SrAg2Te2 [I4/mmm] by r2SCAN -> calculated lowest direct bandgap 0.973 eV
ZnSe [P3m1], +1% biaxial strain in the (0001) plane by r²SCANh -> calculated lowest direct bandgap 2.412 eV; vs measured: unstrained ZnSe (F-43m): band gap = 2.6 eV (300 K)